{"compound": "Ge_Si defect 0.7 Å beneath the Si/Ti-terminated (210) surface of TiSi", "system": "lattice constants b < c < a", "method": "rev-vdW-DF2", "height of the germanium atom over the uppermost atoms of the pristine surface [Å]": -0.50, "Ge off-centering distance [Å]": 0.17, "distance between Ge and the closest Si atom [Å]": 2.42, "distance between Ge and the closest Ti atom [Å]": 2.52, "q_Bader(Ge) [e]": -1.02, "largest atomic displacement in the host lattice [Å]": 0.05}